Crystal  Symmetry  System  Functional  Remark  Result
TaVMoRu  P4mm  -  PBEsol  -  volume per atom 14.8 Å3/atom
BiSeBr (bismuth selenobromide)  P6₃mc, no. 186  +2.25% biaxial strain in the (0001) plane  vdW-DF3-opt1  -  lowest ω_opt(Γ) (< 0 if imaginary) 21.30 1/cm
LiTe  P1̄, no. 2  -  PBEsol  doubtful: the gap is so narrow that the bands may be crossed or inverted  calculated direct gap Eg,dir 0.245 eV
YAuCuIn  Imm2, no. 44  -  SOGGA  -  calculated bandgap energy 0.00 eV
AgIn₂AsS₂  I4̄m2, no. 119  -  evGW@r²SCAN  -  calculated bandgap energy 0.70 eV
HfYB4  Pmmm  -  r²SCAN  -  intrinsic resistivity at 300 K 10.6 uOhm cm
hcp cobalt  P6₃/mmc, no. 194  -  HSEsol  doubtful: the result may have an error that comes from the set-up or the analysis  lowest ω_opt(Γ) (< 0 if imaginary) -667.5 1/cm
CsCu3Se2  P-3m1  -  r²SCAN  -  ΔEf -0.53 eV/atom
V₄As₂CN  P3̄m1, no. 164  -  r²SCAN  -  mass density 6.731 g/cm^3; mean nearest-neighbour distance 2.175 angstrom; a-axis lattice constant 3.098 angstrom; unit cell dimension c 11.27 angstrom; mean distance between the arsenic site and the 12 closest atoms 2.821 angstrom
SbRhF6  R-3  -  r²SCAN  -  ΔEf -2.06 eV/atom
GaAlB₂N₄  Cm, no. 8  -0.8% biaxial strain in the (100) plane  r²SCAN  -  volume per atom 8.2 Å3/atom
Co₂Si (dicobalt silicide)  P6̄2m, no. 189  -  HSE06  without LO-TO splitting  maximum zone-center phonon frequency (no LO-TO splitting) 521 1/cm
HgZn4STe4  R3m  +1% uniaxial strain along [1-100]  r²SCAN50+SOC  -  calculated direct gap Eg,dir 2.679 eV; elastic strain energy 0.547 meV per atom; uniaxial tensile stress (negative in compression) 0.636 GPa
TaWMo₂P₄  Amm2, no. 38  -  r²SCAN  -  a-axis lattice constant 3.217 angstrom; cell parameter along the b axis 6.500 angstrom; unit cell dimension c 11.29 angstrom; mass density 9.574 g/cm^3; mean nearest-neighbour distance 2.466 angstrom
RuO2  P42/mnm  +1.12% shear strain between [100] and [001]  PET-OMat-S (machine-learned potential)  -  elastic strain energy 0.486 meV per atom; shear stress τ 1.299 GPa
ZnY2F8  C2/m  -  PBEsol  -  ΔEf -3.61 eV/atom
NaO2Cl  Cmcm  -  PBEsol  without LO-TO splitting  maximum zone-center phonon frequency (no LO-TO splitting) 817 1/cm
YScSe2  R-3m  -  HSE06  -  calculated bandgap energy 0.00 eV
Na₂Mg₂AsSb  P4mm, no. 99  -  N12  -  electron effective mass m* 0.13 mₑ
Mg₃Zr₂  R3̄m, no. 166  +3% biaxial strain in the (0001) plane, other dimensions held  HSE06  -  lowest ω_opt(Γ) (< 0 if imaginary) 64.03 1/cm
Na₂YSbS₄  P2/m, no. 10  -  LDA  -  directionally averaged hole effective mass (harmonic mean) 0.407 mₑ
TiCo₃Ga₄  P4/mmm, no. 123  -  LDA  doubtful: it includes the strain energy of another functional's geometry  ΔEf -0.36 eV/atom
Na₂TiTeO₆  R3, no. 146  -1.6% biaxial strain in the (0001) plane  HSE06  -  calculated bandgap energy 4.70 eV
CdNbIr₂  P4/mmm, no. 123  -  BEEF-vdW  -  volume per atom 17.0 Å3/atom